Computed values

At the DFT-PBE level, LiCuAg$_{6}$O$_{4}$ (I222) (remark: doubtful: the cell and its end members may not have kept one structure) shows a mixing energy relative to LiAg$_{3}$O$_{2}$ and CuAg$_{3}$O$_{2}$ in the Ibam structure of 5.937 meV per atom.